r²SCAN on HSE06 geometries predicts that Si on Hf's site next to W on Hf's site in monoclinic HfO2 [P21/c] (charge +1, spin 1/2, about C1 symmetry, nucleus: O with 1 W at 1.91 Å and 2 Hf at 2.23 to 2.28 Å, 1.91 Å from the atom with the most spin) has a C_Q(¹⁷O) of 2.09 MHz and a local spin population from Voronoi analysis of 0.024 electrons. hybrid DFT (HSE06) gives a titanium-for-zirconium substitution (TiZr) in monoclinic ZrO₂ [P2₁/c] (charge -1, spin 1/2, about C1 symmetry, nucleus: O with 3 Zr at 2.13 to 2.23 Å and 1 Ti at 2.18 Å, 2.18 Å from the atom with the most spin) (remark: the sign means little, as η is near 1) a C_Q(¹⁷O) of -0.63 MHz and an electric field gradient asymmetry parameter of 0.98. r²SCAN on HSE06 geometries predicts that the yttrium–oxygen complex (Y_{Al}–Oᵢ) in sapphire (Al₂O₃) (charge -1, spin 1/2, about C1 symmetry, nucleus: O with 4 Al at 1.85 to 1.98 Å, 2.23 Å from the atom with the most spin) (remark: this charge is never the stable one) has a C_Q(¹⁷O) of 2.02 MHz and a local spin population from Voronoi analysis of 0.037 electrons.